Calculated properties

HSE gives rhombohedral YCu3Te3 (space group R-3, rhombohedral) (wavelength: 160) a real part of the complex refractive index at 160 nm from HSE06 bands of 1.55 and a birefringence Δn (λ = 160 nm, HSE06 bands) of 0.135.

Meep, on r2SCAN gives monoclinic Fe8Co3 (space group C2/m, monoclinic) (gap: HSE06, wavelength: 193, period: 100, width: 30, height: 150) a wire grid polarizer contrast ratio at 193 nm of 6.7 dB and a wire-grid transmission for the passed polarisation at 193 nm of 21 %.

r2SCAN+rVV10 gives Sr3CaO4 (space group Cmmm) a density ρ of 4.71 g cm⁻³, an energy relative to competing phases of 27 meV atom⁻¹ and an atomization energy per atom of 5.51 eV atom⁻¹.

r2SCAN+U gives triclinic SrZnCr(PO4)2 (space group P-1, triclinic) a mean free path at which the normalized cumulative κ_ph reaches 0.5 at 300 K in r²SCAN+U BTE calculations of 19.0 nm and a r2SCAN+U BTE 4ph share of heat-carrying phonon scattering at T = 300 K of 12.5 %.

GGA-PBEsol predicts that Y3Ge2 (space group P4/mbm) has an ω_log of 13.7 meV, a defect-free London length λ_L of 94 nm, a ξ_0 (clean limit) of 64 nm, a superconducting gap variation over the Fermi surface of 82 % and a λ_ep⟨(ħω)²⟩ of 163 meV².

r2SCAN+D4 predicts that triclinic RhBi2 has a resistivity–mean free path product along the least favorable axis of 93.0 10⁻¹⁶ Ω m² and a plasma frequency ratio (largest/intermediate) of 1.32.

r2SCANh predicts that tetragonal BeHgGe2As4 (space group I-4, tetragonal) has a calculated E_gap of 0.95 eV.

r²SCAN predicts that Sc3Ti2Si3 (space group P63/mcm) (remark: the magnetic order is undecided) has a magnetization M of 0.26 Bohr magnetons per atom.

r²SCAN predicts that orthorhombic TaNb (112) (space group Cmmm, orthorhombic) has an E_surf of 2.63 J/m^2.

r²SCAN gives orthorhombic potassium plumbate (K2PbO3) (space group Cmc2_1, orthorhombic) a magnetization M of 0.00 Bohr magnetons per atom.

r2SCAN+U predicts that triclinic Li2NiTi4O4(PO4)4 (space group P-1, triclinic) has a bulk modulus B of 115 GPa.

r²SCAN gives α-sodium thiophosphate a density ρ of 2.22 g cm⁻³, an energy relative to competing phases of -46 meV atom⁻¹ and an atomization energy per atom of 3.36 eV atom⁻¹. Experiment gives Na3PS4 (cubic, I-43m) a density of 2.2 g/cm³ (approximate value).

Boltzmann equation in r2SCAN+rVV10 gives triclinic HgVO3 (space group P-1, triclinic) an off-diagonal fraction κ_OD/κ_L at 300 K (BTE, r2SCAN) of 10.27 %, a r2SCAN+rVV10 anisotropy ratio (max/min) of the lattice thermal conductivity at 300 K of 3.25, a minimum over directions of the lattice thermal conductivity κ_l at 300 K from r2SCAN Boltzmann transport of 1.11 W/m-K, an average frequency-normalised phonon broadening at 300 K from r2SCAN including dispersion interactions of 3.2 % and a directionally averaged lattice thermal conductivity κ_L at 300 K from the r2SCAN phonon BTE of 2.10 W/m-K.

r²SCAN gives monoclinic SrBiO3 a lattice thermal conductivity along the most conductive direction at 300 K (BTE, r2SCAN) of 1.96 W/m-K.

r²SCAN predicts that tetragonal BaInAlTe4 (space group P4/nbm, tetragonal) has a ΔE_f of -1.03 eV atom⁻¹.

r²SCAN gives cubic RaZrO3 (space group Pm-3m, cubic) a ΔE_f of -3.52 eV atom⁻¹.